DFT results

Q: What does HSE06+SOC give for holes in Cd₄OS₃ [Pmn2₁]?
A: The thermopower at 900 K for a doping level of 1e+18 cm⁻³ is 748 μV/K, the thermopower at 900 K for a doping level of 1e+19 cm⁻³ is 550 μV/K, the thermopower at 900 K for a doping level of 1e+20 cm⁻³ is 355 μV/K and the thermopower at 900 K for a doping level of 1e+21 cm⁻³ is 174 μV/K.

Task: estimate the r²SCAN+SOC result for holes in Ba₂O₅Y₂ [C2/m].
Answer: thermopower at room temperature for a doping level of 1e+18 cm⁻³ 612 μV/K, thermopower at room temperature for a doping level of 1e+19 cm⁻³ 414 μV/K, thermopower at room temperature for a doping level of 1e+20 cm⁻³ 223 μV/K and thermopower at room temperature for a doping level of 1e+21 cm⁻³ 74 μV/K